Simulation summary

an uncharged 180° domain wall in the SnS-prototype GeS monolayer (at +4% strain along the armchair axis with the other axis held, started on a row with an upper metal, two walls per 6 cells) was studied in LDA (remark: not checked against measurements; the wall may be at a saddle, and functionals differ widely), where its domain wall energy (negative if stripe domains are favored) equals 88.10 meV/Å and its maximum polar displacement between domain walls normalized to the single-domain value equals 0.97.
[In(C3H4N2)2(OH)(H2O)3]²⁺(aq) (octahedral, singlet, ligand bound by 2 ring N, protonated at ring N ×2; ligand, in any protonation state: imidazole) was studied in ωB97M-V/SMD//B3LYP-D4 with no outer waters, where its lowest Wiberg bond order from In to the ligand's ring N equals 0.39, its highest Wiberg bond order from In to the ligand's ring N equals 0.41, its WBO(In–OH) equals 0.59, its smallest Wiberg bond order among the In–OH2 bonds equals 0.25 and its maximum indium–water bond order (Wiberg) equals 0.26.
Within PBEsol on HSE06 geometries, a Si vacancy with added 4 H (charge 0; 3.4 Å into the Si from the interface; nearest its centre are H at 1.1 Å, H at 1.2 Å and H at 1.2 Å) in a stack of SiO2 film on the Si(001) substrate in model 3 (remark: atoms' shifts narrowly missed their lab check; one small model of the interface) is found to have a defect-induced initial-state ΔEB(Si 2p) for one atom at a distance of 4.4 Å from the defect center of 0.03 eV and a defect-induced initial-state ΔEB(O 1s) for one atom at a distance of 4.5 Å from the defect center of 0.01 eV.
A Zn atom (neighbours O at 1.97, 2.03, 2.04, 2.12 and 2.48 Å; nearest metal Ga at 2.87 Å) in Ga-Zn-O in the amorphous phase (Ga:Zn at. ratio 1:1) (pristine, quenched model 7) was studied in r2SCAN (remark: not checked against measurements; a learned potential made the glass), where its Zn 1s binding energy shift in the initial-state approximation, relative to the Zn mean in the pristine film equals 0.24 eV.
Within r2SCAN + T-matrix and Boltzmann transport, the point defect Al_i in 4H-SiC (4H polytype, +1 charge state, defect concentration 1×10²⁰ cm⁻³, free-carrier scattering neglected, directionally averaged) (remark: this method missed its lab check on dopants that give free carriers; the defect's scattering is probably a little low) is found to have a LTC at 300 K with the defect modelled as massless and altering only the interatomic force constants of 226 W/mK.
Within r2SCAN+rVV10, layered hexagonal (held flat) GaN with Zn on 16.7% of the cation sites and Hf on 16.7% of the cation sites (clamped to the wurtzite phase's (0001) plane at -2% biaxial strain, one quasi-random Ga32Zn8Hf8N48 cell) is found to have a volume per cation site of 23.19 Å^3, a ratio of lattice constants c/a of 1.645 and an average in-plane normal stress, (σ1 + σ2)/2, tension positive of -24.3 GPa.
Within PBEsol, the band of the O-H stretch of weakly hydrogen-bonded OH bonded to Si (the lower in wavenumber of 2 such; 2 modes per cell) at the reacting site before the step O-H* + SiMe3Cl → O-SiMe2Cl* + CH4 on SiO2(101) (α-cristobalite, 4.9 single silanols/nm²) (cell area 1.6 nm²) (remark: not checked against measurements) is found to have an IIR per cell (E ⊥ surface) of 30 km/mol.
Within r2SCAN+rVV10, PH3 adsorbed on bare Ag(111) (coverage 0.87 per nm², intact) is found to have a shortest adsorbate–surface P–Ag distance of 2.49 angstrom and a largest change in phosphorus-hydrogen bond length on adsorption of -0.006 angstrom.